Computed values

We ran HISS on a near-interface Ge dangling bond backed by three Ge, Al₂O₃ on Ge(001) (0.6 Å into the Ge from interface 2, the lower (001) face of Ge against Al2O3, total charge -1, reaction: Ge-H + H in a bond of the channel → bare Ge + H2) (remark: one path at one site in one model; the bonds that change differ from those named; the products have a lower arrangement; not checked against measurements) and found that its energy of the final state relative to the neutral dangling bond alone, H2 in the gas and an electron at the conduction edge of Ge is -0.10 eV.